DFT results

LDA gives Al2Mo (Cmcm) a mean density of states in a window of roughly ±0.2 eV centred on EF of 0.305 states/eV per atom.
MS0 predicts that Sc2GeS (R-3m) has a mean density of states in a window of roughly ±0.2 eV centred on EF of 0.258 states/eV per atom and a Fermi-surface average of vF of 4.983 10⁵ m/s.
HSE06 gives SnCuNi2 (I-4m2) a mean density of states in a window of roughly ±0.2 eV centred on EF of 0.380 states/eV per atom and a Fermi-surface average of vF of 8.490 10⁵ m/s.
r2SCAN-L predicts that Al6Ga2Ni (P-62m) has a mean density of states in a window of roughly ±0.2 eV centred on EF of 0.216 states/eV per atom.
GGA-PBEsol gives InPt2Sc (P4/mmm) a mean density of states in a window of roughly ±0.2 eV centred on EF of 0.432 states/eV per atom, a Fermi-surface average of vF of 5.667 10⁵ m/s, an arithmetic mean of the Voigt and Reuss shear moduli of 49.75 GPa, a Young's modulus E in the Hill approximation of 135.2 GPa, an elastic stiffness constant C11 of 194.3 GPa and an elastic stiffness constant C12 of 158.6 GPa.
rev-vdW-DF2 predicts that AuGeTe4 (C2/m) has a mean density of states in a window of roughly ±0.2 eV centred on EF of 0.581 states/eV per atom.
SG4 gives Sn2InPtBa (Imm2) (+1.6% (001) biaxial strain) a mean density of states in a window of roughly ±0.2 eV centred on EF of 0.409 states/eV per atom, an elastic strain energy of 3.645 meV/atom and a mean in-plane stress σ∥ (positive = tensile) of 1.415 GPa.
optB86b-vdW gives B27 TiSi (-1% (001) biaxial strain) a mean density of states in a window of roughly ±0.2 eV centred on EF of 0.310 states/eV per atom, an elastic strain energy of 3.104 meV/atom and a mean in-plane stress σ∥ (positive = tensile) of -3.356 GPa.